Q: What does PET-OMAD-S (machine-learned potential) give for GaPO4 [I-4]?
A: The bulk modulus is 24 GPa.

Q: What does DFT (r2SCAN) give for monoclinic Ge2TeS2 [Cc]?
A: The bulk modulus is 8 GPa.

Task: estimate the DFT (PBEsol) result for monoclinic Mg3Cu6AlGa2 [C2/m].
Answer: bulk modulus 99 GPa

Task: estimate the PET-OMat-S (machine-learned potential) result for tetragonal Al2Co [P4/mmm].
Answer: bulk modulus 120 GPa

Task: estimate the PET-OMAD-S (machine-learned potential) result for cubic Ag8BC3 [Pm-3m].
Answer: bulk modulus 136 GPa

Task: estimate the WC result for cubic Li2RhSb [F-43m].
Answer: bulk modulus 89 GPa

Q: What does DFT (PBEsol) give for cubic MgIrRhAl [F-43m]?
A: The bulk modulus is 188 GPa.

Task: estimate the PET-MAD-S 1.6 (machine-learned potential) result for monoclinic Cd2Pb2BiAs3 [C2].
Answer: bulk modulus 42 GPa

Task: estimate the PET-OMat-S (machine-learned potential) result for tetragonal MoCu3Al2 [P4/mmm].
Answer: bulk modulus 146 GPa

Q: What does hybrid DFT (HSE06) give for hexagonal NbNi5 [P-62m]?
A: The bulk modulus is 224 GPa.

Task: estimate the SevenNet-l3i5 (machine-learned potential) result for tetragonal TiTaC [I4_1md].
Answer: bulk modulus 166 GPa

Q: What does AM05 give for rhombohedral SrNiH6 [R-3m]?
A: The bulk modulus is 38 GPa.

Task: estimate the DFT (PBEsol) result for cubic Al4N3P [P-43m].
Answer: bulk modulus 155 GPa

Q: What does DFT (r2SCAN) give for cubic Ta2WNb [F-43m]?
A: The bulk modulus is 222 GPa.

Task: estimate the PET-MAD-S 1.6 (machine-learned potential) result for AgAlSeTe [I212121].
Answer: bulk modulus 49 GPa

Task: estimate the DFT (PBEsol) result for orthorhombic Ba2Br5 [Ibam].
Answer: bulk modulus 30 GPa

Task: estimate the hybrid DFT (HSE06) result for Sc6O [P-31m].
Answer: bulk modulus 72 GPa

Q: What does PET-OMat-S (machine-learned potential) give for tetragonal Zr3In2Al [P4/mmm]?
A: The bulk modulus is 94 GPa.

Q: What does PET-OMAD-S (machine-learned potential) give for tetragonal Mg3ZnZr4Bi4 [I4mm]?
A: The bulk modulus is 54 GPa.

Task: estimate the DFT (PBEsol) result for hexagonal VP [P-6m2].
Answer: bulk modulus 188 GPa

Q: What does DFT (PBEsol) give for Na3SeO4H [P-43m]?
A: The bulk modulus is 37 GPa.

Q: What does DFT (PBEsol) give for orthorhombic TaV3Mo4 [Pmmm]?
A: The bulk modulus is 243 GPa.

Task: estimate the PET-OMAD-S (machine-learned potential) result for Mg3BN3 [P4/mmm].
Answer: bulk modulus 121 GPa

Task: estimate the GFN1-xTB (tight binding) result for In4P2AsSb [I-4].
Answer: bulk modulus 59 GPa

Q: What does PET-MAD-S 1.6+D3(BJ) (machine-learned potential) give for triclinic Na2PtI4Br2 [P-1]?
A: The bulk modulus is 17 GPa.

Q: What does hybrid DFT (HSE06) give for tetragonal Ta2RhCu [P4/mmm]?
A: The bulk modulus is 209 GPa.

Q: What does DFT (r2SCAN) give for MgPbSSe [R3m]?
A: The bulk modulus is 62 GPa.

Q: What does PET-OMAD-S (machine-learned potential) give for tetragonal HfZrO4 [I4_1/a]?
A: The bulk modulus is 182 GPa.

Q: What does PET-OMAD-S+D3(BJ) (machine-learned potential) give for monoclinic K2HgSiS2Se2 [C2]?
A: The bulk modulus is 36 GPa.

Task: estimate the DFT (r2SCAN) result for cubic Ba2ScZrO6 [Fm-3m].
Answer: bulk modulus 142 GPa

Q: What does SevenNet-l3i5+D3(BJ) (machine-learned potential) give for cubic Be4SO3 [P-43m]?
A: The bulk modulus is 152 GPa.

Task: estimate the DFT (PBEsol) result for tetragonal Zr3BC3 [P4/mmm].
Answer: bulk modulus 212 GPa